Q: What does r²SCAN with spin-orbit coupling give for half-Heusler TiPdSn (space group F-43m) (temperature: 300, doping: 20)?
A: The conductivity mass with 10²⁰ electrons per cm³ at 300 K is 1.07 mₑ, the peak power factor with electrons at 300 K for 10 fs is 13.4 μW/(cm K²), the peak power factor with electrons at 300 K for 10 fs along the best axis is 13.4 μW/(cm K²), the conductivity mass with 10²⁰ holes per cm³ at 300 K is 1.51 mₑ, the peak power factor with holes at 300 K for 10 fs is 16.5 μW/(cm K²) and the peak power factor with holes at 300 K for 10 fs along the best axis is 16.5 μW/(cm K²).